DFT results

Sr3HfNb2O9 (space group Cmmm) by MACE-MPA-0 (machine-learned potential) => ΔH$_{f}$ -3.09 eV atom⁻¹
Zn$_{2}$BeSSe$_{2}$ (space group P3m1), (11$\bar{2}$0) surface plane, 3.8 Å film by r2SCAN+D4 => electron affinity (EA) 2.81 eV